Calculated properties

Formula & Space group & Method & Remark & Density of states within about 0.4 eV of the Fermi level [states/eV per atom] \\
\hline
Au3Sn6BiSb2 (gold tin bismuth antimonide) & C2/m & hybrid DFT (HSE06) & - & 0.397 \\
B8 aluminum arsenide & - & hybrid DFT (HSE06) & doubtful & 0.184 \\